DFT results

formula	space group	case	theory	average nearest-neighbor distance [angstrom]	vertical distance between the film's topmost and bottommost nuclei [angstrom]	shortest interatomic distance [angstrom]
Sc₂BiTe	R-3m, No. 166	(11-20) facet, slab thickness = 6.2 Å	r2SCAN	2.891	4.673	2.778